First-principles data

* α-Si3N4 (P31c, no. 159), zirconium dopant on a silicon site, on the 6c site with 4 N neighbours at a mean 1.74 Å: DD-RSH-CAM (remark: this charge state isn't settled) d_min(Zr–N), q = -3 2.06 Å, off-center distance of the Zr dopant, charge state -3 0.32 Å, d_min(Zr–N), q = -4 2.10 Å, off-center distance of the Zr dopant, charge state -4 0.56 Å
* monoclinic Al7BN8 (Cm, no. 8), zirconium dopant on an aluminum site, an ordered alloy, on the 4b site with 4 N neighbours at a mean 1.90 Å: DD-RSH-CAM d_min(Zr–N), q = -3 2.06 Å, off-center distance of the Zr dopant, charge state -3 0.16 Å
* h-BN (P63/mmc), Zr on B's site: DD-RSH-CAM d_min(Zr–N), q = -2 2.05 Å, off-center distance of the Zr dopant, charge state -2 1.19 Å